* EuPt4C (Pnma): PBE+U largest on-site spin moment 6.710 Bohr magnetons
* GdScAlN3 (Imm2): LDA largest on-site spin moment 6.737 Bohr magnetons
* GdEuP6 (C2/m): PBE+U largest on-site spin moment 6.910 Bohr magnetons
* ordered MnSe0.5Te0.5 (C222): GGA-PBE largest on-site spin moment 3.901 Bohr magnetons
* Na6TiVO7 (Pc): PBE+U largest on-site spin moment 0.950 Bohr magnetons
* NdGeSi (Imma), -4.5% biaxial strain in the (001) plane: r²SCAN largest on-site spin moment 2.879 Bohr magnetons
* CoCu3Al5 (P2/m), at 6 GPa: r²SCAN (remark: doubtful) largest on-site spin moment 1.567 Bohr magnetons
* Rb6Ni2O5 (P42/mnm): r²SCAN largest on-site spin moment 1.380 Bohr magnetons
* Na2V2O5F2 (C2/c): PBE+U largest on-site spin moment 0.000 Bohr magnetons
* AuNi2 (I4/mmm), spins alternating (110) planes: GGA-PBE largest on-site spin moment 0.000 Bohr magnetons
* La3V5SiO14 (P1): PBE+U largest on-site spin moment 1.920 Bohr magnetons
* BaFe2HfO6 (P4/mmm): revPBE (remark: doubtful) largest on-site spin moment 2.484 Bohr magnetons